Computed values

## Sc2S2Te in Immm, (010) surface, 10.1 Å film
r2SCAN meta-GGA results
electron affinity (EA): 4.16 eV

## KHgSe (001) surface in C2/m, #12, 21.7 Å thin film
r2SCAN meta-GGA results
electron affinity (EA): 2.40 eV

## orthorhombic TlO4Cl (010) surface in Pnma, #62, 8.6 Å thin film
HISS results
electron affinity (EA): 2.36 eV

## CsRb3Au4 in R-3m, (11-20) surface, 11.5 Å film
r2SCAN meta-GGA results
electron affinity (EA): 2.24 eV